DFT results

C2 Cu1 F6 O6 S2 (space group P-1, #2) / r2SCAN+rVV10 / shear modulus: 12.3 GPa / modulus of elasticity: 30.9 GPa / lateral contraction ratio ν: 0.25 / calculated density: 2.89 g/cc / bulk modulus (K): 20.4 GPa / elastic anisotropy index Aᵁ: 1.6
CaBe2Ge2-type SrPd2Sb2 / r²SCAN / imaginary dielectric function ε_2 (interband only) at 0.5 eV: 95 / imaginary dielectric function ε_2 (interband only) at 0.75 eV: 43 / imaginary dielectric function ε_2 (interband only) at 1 eV: 30 / imaginary dielectric function ε_2 (interband only) at 1.25 eV: 20 / imaginary dielectric function ε_2 (interband only) at 1.5 eV: 13 / imaginary dielectric function ε_2 (interband only) at 2 eV: 7.2
Br6 Cr1 Cs2 Pb1 (space group I4/mmm, #139) / r2SCAN+U+rVV10 shifted to the HSE06 gap / calculated blueshift of the absorption onset from the bandgap: 0.33 eV / direct absorption edge (α = 10 μm⁻¹): 3.59 eV / optical absorption coefficient for vertical transitions at a wavelength of 589 nm: 7.1 per μm / photovoltaic efficiency limit of a 0.5 μm film from direct optical transitions: 19.9 %
Co1 La4 Sn1 (space group C2/m, #12) / r²SCAN / V/N: 30 A^3/atom
Co2 Pt1 Zr1 (space group P4/mmm, #123) / r²SCAN / optical dielectric constant (real part, 633 nm): 19 / imaginary part of the dielectric function at 633 nm: 39
Rh1 Sb1 Sc1 (space group Pnma, #62) / r²SCAN / ⟨ε_2^inter⟩ (800–2500 nm): 21
Cl5 Fe1 Ga1 (space group C2/c, #15) / r2SCAN+U+rVV10 / average electron effective mass: 9.60 m_0
Ce2 Na3 Se6 U1 (space group C2/m, #12) / r2SCAN+rVV10 / magnitude of the spin contribution to the cerium magnetic moment in the presence of SOC: 1.04 μ_B / magnitude of the spin contribution to the uranium magnetic moment in the presence of SOC: 2.48 μ_B / net spin magnetic moment including spin–orbit interaction: 4.87 μB per formula unit